Simulation summary

Formula; Case; Functional; Isotropic HFCC for ¹³C [MHz]; b(¹³C) (where A∥ = a + 2b) [MHz]; net unpaired spin inside the atomic Voronoi polyhedron [electrons]
4H-SiC; vanadium incorporated on the silicon sublattice neighboring phosphorus incorporated on the carbon sublattice, 4H polytype, charge +1, spin 1/2, on the quasi-cubic site of C and the quasi-cubic site of Si, about Cs symmetry, nucleus: C with 4 Si at 1.86 to 1.89 Å, 4.03 Å from the atom with the most spin, mean of 2 alike; DD-PBE0 on HSE06 geometries; 7.83; 0.99; 0.008
diamond (C); substitutional aluminum dopant neighboring a substitutional aluminum dopant, charge +1, spin 1/2, about Cs symmetry, nucleus: C with 4 C at 1.53 to 1.54 Å, 2.4 Å from the atom with the most spin, mean of 2 alike; PBEsol on HSE06 geometries; 11.3; 4.25; 0.029